{"formula": "rhombohedral LuCuO2", "sg": "R-3m, rhombohedral", "case": "under biaxial strain of +2% in the (10-10) plane, other dimensions fixed", "xc": "MACE-MPA-0 (machine-learned potential)", "remark": "without LO-TO splitting", "ω_max(Γ) [cm^-1]": 580}
{"formula": "CsK3H4", "sg": "I4/mmm", "case": "+2.4% biaxial strain in the (001) plane", "xc": "PBEsol", "lowest zone-center optical phonon frequency (negative if imaginary) [cm^-1]": 57.91, "average ε∞": 2.945, "long-wavelength refractive index n∞ averaged over polarisation directions": 1.716, "ne − no": -0.008}
{"formula": "Mg4AlSn", "sg": "P4/mmm", "xc": "PET-OMAD-S (machine-learned potential)", "ΔEf [eV/atom]": -0.02}
{"formula": "monoclinic V10CuAg", "sg": "C2/m, monoclinic", "xc": "r²SCAN+SOC", "ΔEf [eV/atom]": 0.11}